Ca2In2Bi3 (C2/m), (001) surface, 10.5 Å film
functional: r2SCAN meta-GGA
surface energy: 0.45 J m⁻²